First-principles data

[ωB97M-V/SMD//B3LYP-D4] breaking of the B-O bond in a cluster model of B₂O₃, B(OH)₂-OB(OH)₂, on reaction with H₃PO₄ in the aqueous phase, extra explicit waters: 3, etchant: 1 M, mechanism: associative (remark: this method missed its lab check): gas-phase electronic component of the free-energy barrier at 25 °C = -132.7 kJ/mol, continuum solvation contribution to the Gibbs energy of activation at 25 °C = 110.9 kJ/mol, vibrational zero-point term in the activation Gibbs energy at T = 25 °C = 7.8 kJ/mol, thermal enthalpy correction to ΔG‡ (excluding ZPE) at 25 °C = -3.8 kJ/mol, entropic contribution (−TΔS‡) to the Gibbs free energy of activation at 25 °C = 63.7 kJ/mol
[LC-ωPBE] gallium dangling bond back-bonded to three nitrogen atoms near the interface of Al₂O₃ with the (0001) surface of Al₀.₂₅Ga₀.₇₅N, 0.9 Å into the Al0.25Ga0.75N from interface 1, the Ga face, (0001), of Al0.25Ga0.75N against Al2O3, total charge 0, reaction: Ga• + HF → Ga-F + H (remark: one path at one site in one model; the released atom ends up bonded, not free; not checked against measurements): TS energy referenced to the separated reactants, neutral dangling bond and gas-phase HF = 1.22 eV, relative energy of the final state (zero: separated neutral dangling bond and HF gas molecule) = 0.57 eV, reaction energy referenced to isolated reactants, with the products fully separated = 0.23 eV
[HISS] zircon-type HfSiO₄, Vac_Hf, spin-polarized, total moment 1 μB at charge state -1 and 0 μB at charge state -2 (remark: one charge is never the lowest (negative U); from an extrapolated curve; such barriers missed their lab check, and real ones can be far lower): classical h⁺ capture barrier (CCD curve crossing, q_initial = -2) = 0.10 eV
[r2SCAN ΔSCF on r2SCAN+rVV10 geometries] non-crystalline SiO₂ carrying 4.1 OH per nm² of surface, N atom (in a molecule with no bond to the surface; bonded to 2 H and C; accepting an H bond from O, donating an H bond to O) of intact adsorbed BuNH2, adsorbed at a surface density of 0.69 × 10¹⁴ per cm² (remark: its lab check passed, but had no case like this; one small patch, and a learned potential made the glass; the surface is metastable, as it has a lower form): nitrogen 1s ionisation energy referred to the adsorbate-free surface's vacuum level after calibration against a single measured line = 405.15 eV
[r2SCAN-D4//ωB97X-D3(BJ)] gas-phase dissociation ZnMe(Me-amd) → Zn(Me-amd) + CH3, Me-amd: N,N'-dimethylacetamidinato (remark: not checked against measurements): dissociation energy at 0 K = 2.92 eV
[rev-vdW-DF2//r2SCAN+rVV10] pristine Mo(110), reaction MoCl5 → MoCl4* + Cl* at a full inhibitor layer of trimethoxy(phenyl)silane (bound by SiPh(OMe)3 → SiC9H13O3* + ½ H2; 1.3 per nm²), slab cell with a surface area of 1.54 nm² (remark: not checked against measurements; other bonds change too): ΔE, separated reactants → adsorbed products = -5.89 eV
[DFT (r2SCAN)] face-centered cubic random alloy of composition Al₀.₈₃₃Mg₀.₁₆₇: cell parameter a = 4.072 Å, ⟨d(Al-Al)⟩ = 2.867 Å, average aluminum-magnesium bond length = 2.907 Å, ⟨d(Mg-Mg)⟩ = 2.934 Å
[r2SCAN+rVV10] H-terminated Si(110) (apart from the reaction site), band of the scissor of SiH2 bonded to Cl and Si (one mode per cell) at the reacting site before the step SiH2Cl* → SiH* + HCl(g) (at two bonded surface atoms (Si-SiH2Cl and Si-H)), A_cell = 1.3 nm²: harmonic vibrational frequency = 926 1/cm, harmonic frequency of the deuterated isotopologue (D replacing H) = 670 1/cm
[optB88-vdW//rev-vdW-DF2] Ta(CH₃)₃Cl₂* dissociation to Ta(CH₂)(CH₃)₂Cl₂* + H* over ε-TaN(101̄1) with N termination (remark: this method puts whole depositions too far uphill): Δ_rE for separately adsorbed species = -1.21 eV
[transition-state theory on rev-vdW-DF2//r2SCAN+rVV10] pristine W(110), reaction HfCp(NMe2)3 → C11H22HfN3* + H* (by C-H scission; HfCp(NMe2)3 = (cyclopentadienyl)tris(dimethylamido)hafnium) at a full inhibitor layer of butanethiol (bound by BuSH → C4H9* + S* + ½ H2; 2.7 per nm²), A = 1.48 nm², P = 10 Pa (remark: not checked against measurements; an unconfirmed saddle; the inhibitors move aside, over an unknown barrier; with estimated vibrations): Arrhenius activation energy at 250 °C, relative to the adsorbed state = 1.38 eV, log10 of the rate constant from the adsorbed state in s⁻¹ at 250 °C = -5.1, log k_b (base 10, backward reaction, s⁻¹) at 250 °C = 3.6, decadic logarithm of the reaction probability per incident molecule at 250 °C = -17.5
[DFT (r2SCAN)] AlSb [F4̄3m, No. 216], intrinsic-type stacking fault on the (111) plane, in-plane biaxial strain of −2% (negative = compressive): excess volume per unit fault area, ΔV/A = 0.019 Å, change in electron potential energy across the fault in the direction of the cation face = -0.001 eV
[transition-state theory on rev-vdW-DF2//r2SCAN+rVV10] bare Ru(0001), bis(ethylcyclopentadienyl)ruthenium adsorbed on a full inhibitor layer of hexafluoroacetylacetone (enol) (bound by Hhfac → C5HO2F6* + ½ H2; 2.5 per nm²), 1.57 nm² cell, gas at 10 Pa (remark: not checked against measurements; with estimated vibrations): log10 θ_eq of the intact molecule at 250 °C, neglecting reactions = -9.3
[DFT (r2SCAN)] InP [F-43m], Cd on In's site at the antiphase boundary on (110), after sliding sideways from the ideal structure, charge -1: Bader charge of Cd at the site nearest the fault plane = 0.42 e, d_NN(Cd), site closest to fault plane = 2.543 Å, Bader charge of Cd far from the fault = 0.64 e, distance between Cd and its closest neighboring atom, far from the fault = 2.558 Å
[r2SCAN+rVV10//rev-vdW-DF2] the reaction HBr* → Br* + H* on Si-terminated C49-TiSi2(021) (axes a < c < b) (remark: not checked against measurements): Δ_rE for separately adsorbed species = -1.96 eV
[ωB97X-D3(BJ)] gaseous ZrF2Cl, name: chlorodifluorozirconium: Zr–F distance (center to ligand) = 1.906 Å, Zr–Cl distance = 2.347 Å, angle Cl-Zr-F = 120 °, bond angle ∠(F–Zr–F) = 119 °
[DFT (r2SCAN)] amorphous indium zinc oxide with an atomic In:Zn ratio of 1:1, H atom (neighbours Zn at 1.76 Å (which has 4 O), Zn at 1.83 Å (4 O); nearest O at 2.39 and 2.43 Å) with the most spin in its sphere at interstitial H (charge 0; as H on metal; nearest metals Zn at 1.8 Å, Zn at 1.8 Å, In at 2.9 Å, In at 3.0 Å and Zn at 3.2 Å) (remark: a learned potential made the glass; the structure isn't a minimum in HSE06; this form is never the stable one in HSE06): s-like net spin within the atom's PAW radius = 0.190 electrons
[ωB97M-V//ωB97X-D3(BJ)] gas-phase dissociation TiMeCl2⁻ → TiMeCl + Cl⁻ (remark: not checked against measurements): ΔE_diss(0 K) = 2.75 eV
[DFT (r2SCAN)] amorphous In-Zn oxide (In:Zn = 1:3), Zn atom (bonded to 4 O; 3.37 Å from the defect) at an O vacancy holding one H (charge -1; as H on metal; the missing O was bonded to 1 In and 3 Zn; nearest metals In at 1.4 Å, Zn at 1.8 Å, Zn at 2.1 Å, Zn at 2.7 Å and Zn at 3.3 Å) (remark: such values missed their lab check; a learned potential made the glass; it may ionize in a larger cell; metals trap two of the electrons, and in HSE06 such forms are almost never as stable as charge +1): ⁶⁷Zn NQCC (C_Q) = 18.9 MHz, quadrupolar asymmetry parameter η_Q = 0.68
[HSE06 on r2SCAN geometries] ZnO (space group P63mc) doped with 1.2×10²¹ cm⁻³ Ta (2.78% of the Zn sublattice), neutral impurities periodically arranged on sites of 3m symmetry, undoped crystal's r2SCAN cell dimensions, no spin-orbit interaction (remark: not checked against measurements; its carriers are neither clearly free nor bound; the conduction band edge is ill-defined): shift of the lowest split CBM level upon doping = -1.050 eV, spectral weight of the lowest sublevel of the split CBM = 43 %, ΔE_C on doping, 2nd-lowest sublevel of the split edge = 0.670 eV, spectral weight of the second-lowest CBM-derived level = 50 %
[r2SCAN+rVV10] H₂Se adsorbed on hydroxylated m-ZrO₂(1̄11), 4.5 bridging OH nm⁻², adsorbed without dissociation, 0.75/nm² (remark: at best metastable, as a reacted form is lower in r2SCAN+rVV10): E_def,surf = 0.09 eV, deformation energy of the adsorbate = 0.01 eV, adsorbate-surface interaction energy E_int at the adsorbed geometry = -0.78 eV, change in nonlocal dispersion energy on adsorption = -0.21 eV, ΔZPVE upon adsorption = 0.07 eV, maximum harmonic frequency of the adsorbate = 2404 1/cm
[DFT (PBEsol)] Li₂ZnGe [P6₃/mmc, No. 194], crystal structure from r2SCAN: specific Sharvin conductance, (0001) plane = 0.0745 ×10¹⁵ S/m², specific Sharvin conductance, (101̄0) plane = 0.208 ×10¹⁵ S/m², specific Sharvin conductance, (112̄0) plane = 0.207 ×10¹⁵ S/m², specific Sharvin conductance, (101̄1) plane = 0.194 ×10¹⁵ S/m²
[DFT (r2SCAN)] a-InGaZnO (In:Ga:Zn = 4:1:1), O atom (bonded to 3 In and 1 Zn; 3.12 Å from the defect) at interstitial H (charge -1; as H on metal; nearest metals In at 1.8 Å, In at 2.0 Å, In at 2.9 Å, In at 3.0 Å and Ga at 3.0 Å) (remark: not checked against measurements; a learned potential made the glass; usually not the lowest form at this charge; without the cell's charged background, about 0.2 eV higher per unit of positive charge; with the core hole its sign may differ): initial-state ΔBE(O 1s) vs. the O mean in the defect-free film = -0.23 eV, O 1s BE shift (initial state only, same atom, defective minus pristine) = 0.05 eV
[DFT (r2SCAN)] InGaZnO₄ in the amorphous state, O atom (bonded to 2 In and 2 Ga at 1.86 to 2.34 Å), melt-quench model no. 5, without defects (remark: such values missed their lab check; a learned potential made the glass): ¹⁷O NMR quadrupolar coupling parameter C_Q = 3.21 MHz, quadrupolar asymmetry parameter η_Q = 0.32
[LC-ωPBE-D3(BJ)/SMD//B3LYP-D4] breaking of the Sc-N bond in a cluster model of ScN, Sc(OH)₂(H₂O)-NHSc(OH)₂(H₂O), on reaction with H₃PO₄ in the aqueous phase, plus 3 explicit H2O, etchant conc. 1 M, route beginning with attachment of the incoming group to the metal (remark: this method missed its lab check; rough, as its top isn't a saddle; the metal has fewer neighbors than in many solids, so may react far more easily than its film; the metal may hold too few waters; ωB97M-V's barriers on metals are below measured ones; forms with a further bridge, which can be much lower, were left out): overall free-energy barrier ΔG‡ (25 °C, largest climb from the reactants or any earlier minimum) = 58.7 kJ/mol, log10 of the Eyring rate constant per bond (s⁻¹) at 25 °C and 1 M etchant = 2.5
[ωB97M(2)//PBE0-D3(BJ)] gaseous WCl4: energy of the broken-symmetry singlet relative to the triplet = 29.0 kJ/mol
[r2SCAN ΔSCF on HSE06 geometries] SiO₂ on the {0001} faces of 4H-SiC (structural model 4), C atom (bonded to 3 Si at 1.79 to 1.80 Å; 2.0 Å from the defect's centre; 5.9 Å into the 4H-SiC from the interface at the C face (000-1) of 4H-SiC) at a Si vacancy (charge -2; spin moment 2 μB; 3.9 Å into the 4H-SiC from the interface at the C face (000-1) of 4H-SiC) in a stack (remark: atoms' shifts narrowly missed their lab check; one small model of the interface; the mean of any spin-split line): C 1s BE shift (reference: mean peak position inside defect-free 4H-SiC) = -2.49 eV
[DFT (r2SCAN)] InGaZnO₄:Nb (R3m, 25% substitution on the Ga site, [Nb] = 3.1×10²¹ cm⁻³), crystal with Ga and Zn in separate layers, periodic array of neutral dopants, at the undoped r2SCAN lattice, site symmetry m (remark: not checked against measurements; another form is close in energy, and other methods may prefer it): mean nearest-neighbour distance of niobium = 1.995 Å, smallest first-neighbour distance around niobium = 1.876 Å, longest bond distance from Nb to its first coordination shell = 2.071 Å, off-site displacement of the niobium atom = 0.20 Å, magnetic moment per impurity atom = 1.2 μB, mean nearest-neighbour distance at the substitution site in the pristine host = 1.932 Å
[rev-vdW-DF2//r2SCAN+rVV10] Pt(MeCp)Me3 adsorbed on fluorinated β-Ga2O3(010), with 2.9 terminal F and 8.7 bridging F per nm², adsorbed without dissociation, 0.73/nm² (remark: not checked against measurements; the surface is metastable, as it has a lower form; a bond of the surface opens): binding energy to the surface (negative if bound) = -1.27 eV
[DFT (r2SCAN)] Al_i in amorphous Al₂SiO₅, Fermi level at the middle of the band gap (remark: not checked against measurements; a learned potential made the glass): ground-state charge state = 3 e
[r2SCAN+rVV10] amorphous Si3N4 with 4.3 F and 4.3 NH per nm², band of the N-H stretch of NH bonded to two Si (3 modes per cell), 1.2 nm² cell (remark: one small patch, and a learned potential made the glass): average interatomic distance in the bonds that stretch = 1.011 Å, axial component of the bond's Cartesian interatomic force constant = 42.6 eV/Å²
[rev-vdW-DF2] reaction Hf(N(CH3)2)N* → Hf(N(CH3)2)* + N* on Hf/N-terminated HfN(100) (remark: this method puts whole depositions too far uphill; the program warned about an electronic state): Δ_rE for separately adsorbed species = 2.80 eV
[ωB97M-V//ωB97X-D3(BJ)] gaseous GeH2F, name: fluorogermyl radical: Ge 4p character of the excess-electron orbital in the relaxed anion = 56 %, Ge 4s character of the excess-electron orbital in the relaxed anion = 20 %, H 1s character of the excess-electron orbital in the relaxed anion = 15 %, F 2p character of the excess-electron orbital in the relaxed anion = 7 %, rms radius of the added electron's orbital at the anion equilibrium geometry = 1.8 Å